Calculated properties

Na3NiF6 [P21/c] was studied in r2SCAN+U, where its mass-specific isochoric heat capacity at 298 K equals 0.894 kJ/(kg K).